Computed values

crystal	symmetry	system	expt.	theory	remark	result
ThRhSb	F-43m	-	-	r2SCAN	-	hole mass (harmonic mean over directions) 0.244 m_e; shear modulus (Hill average) 47.09 GPa; Young's modulus (Hill average) 124.9 GPa; elastic constant C11 208.6 GPa; elastic constant C12 75.34 GPa
SnWO5	C2	+3% uniaxial strain along [010]	-	LDA	-	hole mass (harmonic mean over directions) 3.062 m_e
C$_{10}$H$_4$N$_2$S$_2$	P2$_1$/c, no. 14	+3% equibiaxial strain in (010), other strain components zero	-	r2SCAN+D3(BJ)	-	hole mass (harmonic mean over directions) 3.047 m_e
ordered MgSnTe$_{0.25}$S$_{0.25}$Se$_{1.5}$	Cm, no. 8	-	-	PBEsol	-	hole mass (harmonic mean over directions) 0.504 m_e
Br$_6$Cu$_2$Te	R$\bar{3}$, no. 148	-	-	rev-vdW-DF2	doubtful	hole mass (harmonic mean over directions) 2.059 m_e
GaNbO4	C2/m	+4.5% biaxial strain in the (001) plane	-	PBEsol	-	hole mass (harmonic mean over directions) 2.913 m_e; energy relative to the unstrained cell 44.39 meV/atom; mean in-plane stress, positive in tension 11.33 GPa
Ca$_4$O$_{10}$Ti$_3$	I4/mmm, no. 139	at p = 20 GPa	-	PBEsol	-	hole mass (harmonic mean over directions) 1.191 m_e
C$_7$H$_7$IN$_2$O	P$\bar{1}$, no. 2	-	-	rVV10	doubtful	hole mass (harmonic mean over directions) 2.902 m_e
anatase TiO2	I41/amd	+3.38% shear strain between [001] and [100]	unstrained TiO2 (anatase, I41/amd): hole mass = 0.8 m_e (298 K)	GFN1-xTB (tight binding)	doubtful	hole mass (harmonic mean over directions) 1.263 m_e
Cs2NaScCl6 double perovskite	Fm-3m	on the lattice of Cs2NaTbCl6	-	PBEsol+U+D3(BJ)	doubtful	hole mass (harmonic mean over directions) 1.757 m_e
K2NiF4-type Ca$_2$GeO$_4$	-	ε$_{biax}$ = +0.75% in the (001) plane	-	PBEsol	-	hole mass (harmonic mean over directions) 1.227 m_e; energy relative to the unstrained cell 0.963 meV/atom; mean in-plane stress, positive in tension 1.826 GPa
ordered Ga$_{0.2}$Al$_{0.8}$As$_{0.2}$Sb$_{0.8}$	Imm2, no. 44	at p = 1 GPa	-	revTPSS	-	hole mass (harmonic mean over directions) 0.177 m_e